Simulation summary

When W$_{2}$BiCuO$_{8}$ (space group #1) (under biaxial strain of -0.5% in the (001) plane) is calculated with PBEsol, the E(ε) − E(0) is 0.384 meV atom⁻¹ and the mean in-plane stress σ$_{∥}$ (positive = tensile) is -0.928 GPa. When Al$_{2}$B$_{6}$N$_{5}$P$_{3}$ (space group #156) ((0001) biaxial strain, ε$_{∥}$ = -4.5%, ε$_{⊥}$ = 0) is calculated with PET-OMAD-S (machine-learned potential), the E(ε) − E(0) is 61.25 meV atom⁻¹ and the mean in-plane stress σ$_{∥}$ (positive = tensile) is -25.49 GPa. When Al$_{2}$InP$_{2}$As (space group #119) (under biaxial strain of -1.5% in the (110) plane) is calculated with GFN1-xTB (tight binding), the E(ε) − E(0) is 2.878 meV atom⁻¹ and the mean in-plane stress σ$_{∥}$ (positive = tensile) is -1.379 GPa. When ZnMg$_{2}$As$_{2}$ (space group #156) (under biaxial strain of -1.5% in the (0001) plane) is calculated with r2SCAN, the E(ε) − E(0) is 4.542 meV atom⁻¹ and the mean in-plane stress σ$_{∥}$ (positive = tensile) is -2.466 GPa.